DFT results

With hybrid DFT (HSE06), we obtain for monoclinic Ba₂Mg₄SbAsBi₂ [Cm, monoclinic] a theoretical band gap E_g of 1.20 eV.